Computed values

Er2ZnS4 (Pnma), N on S's site by the study of a defect (r2SCAN, against HSE06's band edges, with one trapped carrier's self-interaction removed) → defect's formation energy in mid-gap on its cheapest site, under the growth that favours it 1.00 eV